DFT results

Formula	Space group	Theory	ΔE_f [eV/atom]
Fe2P-type Pt2Ge	P-62m	r²SCAN	-0.4